First-principles data

DFT-HSE06 gives tetragonal BeZnCd2Se4 in P-42m, tetragonal (remark: doubtful: it includes the strain energy of another functional's geometry) a mixing enthalpy with respect to P-43m BeZn3Se4 and P-43m BeCd3Se4 of 11.83 meV atom⁻¹.